rock-salt lead monosulfide, under uniaxial strain of +3% in the [110] direction / HSEsol / calculated lowest direct band-gap energy E_dir 0.696 eV [experiment: unstrained PbS (rocksalt, Fm-3m): smallest direct gap 0.41 eV (300 K)]
AlSiP (P3m1), -3% biaxial strain in the (0001) plane / r2SCAN / calculated lowest direct band-gap energy E_dir 2.427 eV